We ran rev-vdW-DF2 on SiH2Cl2/C54-TiSi2(111) (Si-terminated, Si precoverage 8.8 nm⁻²) (slab area 1.36 × 10⁻¹⁴ cm² per cell) and found that its internal Cl-Si bond length of the adsorbate is 2.06 Å and its internal Si-H bond length of the adsorbate is 1.48 Å.